At the HSE06 level, the SrGa6 (101) surface [P4/nbm, no. 125] (7.2 Å film) (remark: doubtful: it includes the strain energy of another functional's geometry) shows a surface energy σ of 0.81 J/m2.